According to DFT-HSE06, a (001) slab of monoclinic Bi1 O4 Y1 in P2/c (film 5.4 angstroms in thickness) has an electron affinity of 5.1 eV.

At the optPBE-vdW level, a (001) slab of tetragonal ordered NaBr0.2I0.8 in I4/mmm (film 15.8 angstroms in thickness) shows an electron affinity of 2.5 eV.

According to LDA+U, a (010) slab of orthorhombic Ge1 Hf1 O8 Ti2 in Immm (film 9.7 angstroms in thickness) has an electron affinity of 5.7 eV.

At the rVV10 level, a 2D sheet of monoclinic Br1 Co1 Te1 in C2/m (5 layers thick) shows an electron affinity of 4.7 eV.

At the HSEsol level, S substituting for I (next to 2 Ca and 1 Sr) in a sheet of Sr2CaI6 (1 in 18) shows an electron affinity of 5.2 eV.

At the DFT (LDA) level, a (11-20) slab of rhombohedral RbBrF6 (rubidium hexafluorobromate) in R-3m (film 11.7 angstroms in thickness) shows an electron affinity of 4.5 eV.

According to MVS, a 2D sheet of rhombohedral Mg1 P1 Se3 in R-3 (1L nanosheet) has an electron affinity of 3.7 eV.

According to DFT-HSE06, the (110) surface of BaCaHgBi2 in Cmc21 (9.4 Å film) has an electron affinity of 3.3 eV.